{"formula": "CdHg2ZnS4", "sg": "P3m1", "case": "(11-20) surface, 4.0 Å film", "xc": "PBEsol", "E_vac − E_CBM [eV]": 4.0}
{"formula": "(0001)-oriented Ag2 S2 Sr1 surface", "sg": "No. 164", "case": "13.8 Å film", "xc": "HSE06", "E_vac − E_CBM [eV]": 3.2}
{"formula": "Y2Zr2O7", "sg": "C2/m", "case": "(010) surface, 4.7 Å film", "xc": "PBEsol", "E_vac − E_CBM [eV]": 1.9}
{"formula": "(110)-oriented K1 Li1 Mg1 O2 surface", "sg": "No. 12", "case": "9.5 Å film", "xc": "HSE06", "E_vac − E_CBM [eV]": 1.2}
{"formula": "In1 Se2", "sg": "No. 12", "case": "ultrathin sheet, 2 layers", "xc": "LDA", "E_vac − E_CBM [eV]": 5.3}
{"formula": "Bi1 Cu1 Se1 Te1", "case": "neutral Se_Te in a sheet, 32-atom cell", "xc": "LDA", "E_vac − E_CBM [eV]": 5.1}
{"formula": "(110)-oriented cubic elpasolite Cs₂KInCl₆ surface", "case": "11.5 Å film", "xc": "HSE06", "E_vac − E_CBM [eV]": 2.7}
{"formula": "(100)-oriented ordered GaAs₀.₅Sb₀.₅ surface", "sg": "No. 31", "case": "10.4 Å film", "xc": "HISS", "E_vac − E_CBM [eV]": 3.9}
{"formula": "BaCuBiSe3", "sg": "P21/m", "case": "(010) surface, 6.2 Å film", "xc": "HSEsol", "E_vac − E_CBM [eV]": 3.3}
{"formula": "(110)-oriented H4 N2 Sr1 surface", "sg": "No. 141", "case": "7.7 Å film", "xc": "PBEsol", "E_vac − E_CBM [eV]": 1.8}
{"formula": "(0001)-oriented Lu2 O3 surface", "sg": "No. 167", "case": "9.8 Å film", "xc": "r²SCAN", "E_vac − E_CBM [eV]": 1.0, "experiment": "Lu2 O3 (Ia-3): electron affinity = 2 eV"}
{"formula": "Mo1 S4 Ti1", "sg": "No. 8", "case": "ultrathin sheet, 1 layer", "xc": "rev-vdW-DF2", "E_vac − E_CBM [eV]": 6.2}